cubic thorium telluride ThTe (space group Pm-3m) by DFT (r2SCAN) -> width of the photon-energy interval showing hyperbolic behaviour 0.00 eV, chroma C* 13, CIE L* 67, a* 3, b* value 13, lowest principal plasma energy 4.32 eV
monoclinic rubidium cadmium oxide Rb6Cd8O11 (space group C2/c) by DFT (r2SCAN) -> net spin moment 0.00 μB per atom
orthorhombic cesium copper indium telluride CsCu2InTe3 (space group Ama2) by hybrid DFT (HSE06) -> theoretical E_g (direct) 0.40 eV, theoretical SOC-corrected band gap 0.33 eV
tetragonal intermetallic ReNi4 (space group I4/m) by DFT (PBE) -> current spin polarization (I_maj − I_min)/(I_maj + I_min) 0.0 %
monoclinic RbGeS2 (space group C2/m) by hybrid DFT (HSE06) -> theoretical E_g (direct) 2.97 eV
cubic lead cobalt tantalum oxide Pb2CoTaO6 (space group Fm-3m), treated as non-magnetic by r2SCAN+U -> density 10.38 g/cm^3
NIO5 (space group Cm), wavelength: 800 by crystal optics for second-harmonic generation (r2SCAN+rVV10's bands, shifted to HSE06's gap) -> Poynting-vector walk-off ρ (optimal PM direction, λ = 800 nm) 2.7 deg, 800 nm birefringence 0.122, shortest phase-matched second-harmonic wavelength 359 nm
TlSnBrF2 (space group Ima2) by hybrid DFT (HSE06) -> theoretical E_g (direct) 3.74 eV
orthorhombic lutetium tin germanide Lu3Sn2Ge3 (space group Cmcm) by r2SCAN+rVV10 -> net spin moment 0.00 μB per atom
monoclinic TeCl2 (space group P2_1/m) by r2SCAN+D4 -> volume 29.5 Å³ per atom
TiO(SeO4) (space group P212121) by hybrid DFT (HSE06) -> theoretical bandgap energy 4.50 eV
monoclinic calcium magnesium gallium nitride Ca2MgGaN3 (space group Cm) by DFT (r2SCAN) -> theoretical E_g (direct) 1.29 eV
cubic CsCaBr3 by r2SCAN, of the electrons alone -> birefringence Δn 0.000, index of refraction (n) 1.707
BaSr4CaO6 (space group P3m1) by a calculation of effective masses (r2SCAN on HSE06's structure, without spin-orbit coupling) -> smallest principal effective mass of holes 2.25 m_0, highest hole effective mass in any crystal direction 3.13 m_0, energy separation to the next band at the valence band maximum 0.04 eV, closest approach in energy of the next band to the lowest conduction band in the vicinity of the CBM 0.77 eV, closest approach in energy of the top valence band to the next lower band around the VBM 0.00 eV
trigonal intermetallic ReTcZn (space group P-3m1) by DFT (r2SCAN) -> volume 14.4 Å³ per atom
hexagonal strontium lead chloride SrPb2Cl6 (space group P-62m) by r2SCAN+rVV10 -> net spin moment 0.00 μB per atom